Computed values

WBe3N4 in Pmc21, #26 was studied in derived from r2SCAN and from AFQMC on cohesion (with the RPA's size correction), where its cohesive energy per unit volume (AFQMC) equals 0.644 eV/Å³.
Within derived from r2SCAN and from AFQMC on cohesion (with the RPA's size correction), MoBeN2 in R3m, #160 is found to have a cohesive energy per unit volume (AFQMC) of 0.665 eV/Å³.